## tetragonal Li₂SnGeSe₄ [I-42m]
mBEEF results
remark: doubtful: it relaxed to a cell whose proportions differ from the given one's by over 8%
average volume per atom: 24 Å^3/atom

## monoclinic Ag₃AuIn₅Sn₃ [Cm]
SevenNet-0 (machine-learned potential) results
average volume per atom: 26 Å^3/atom

## monoclinic C₃H₃BrN₂O₃ [P2₁/m], at 6 GPa
PET-OMat-S+D3(BJ) (machine-learned potential) results
average volume per atom: 9 Å^3/atom

## rhombohedral InGaN₂ [R3m]
SevenNet-0+D3(BJ) (machine-learned potential) results
average volume per atom: 14 Å^3/atom